| compound | case | theory | tensile stress at 13.5% strain [GPa] |
|---|---|---|---|
| interstitial C at the Σ5 (310)[001] symmetric tilt grain boundary in bcc Mo | one C atom per 0.31 nm² of boundary, pulled along its normal at 0 K with the lateral lattice held, 52-site bicrystal 5.2 Å across at its narrowest with boundaries 13 Å apart, strain counted from the clean bicrystal's length, tension positive | r²SCAN | 27.4 |